First-principles data

| Crystal | Space group | Case | Theory | Result |
|---|---|---|---|---|
| MgZnO$_{2}$ | R$\bar{3}$m | -2.4% biaxial strain in (0001), no Poisson relaxation | rigid-ion Morse (force field) | E$_{strain}$ 15.60 meV/atom; average in-plane stress (tensile positive) -11.89 GPa |
| Li$_{3}$Au | Fm$\bar{3}$m | - | revPBE | lowest q = 0 optical phonon frequency ν$_{opt}$ (minus sign if imaginary) 171.2 cm⁻¹ |
| Cd$_{4}$S$_{3}$Se | P3m1 | (0001) in-plane biaxial strain of -1.5% | DFT-PBE | average electron effective mass 0.10 m0 |
| HgTe | F-43m | +0.8% uniaxial strain along [110] | MACE-MPA-0 (machine-learned potential) | E$_{strain}$ 0.298 meV/atom; uniaxial tensile stress (negative in compression) 0.322 GPa |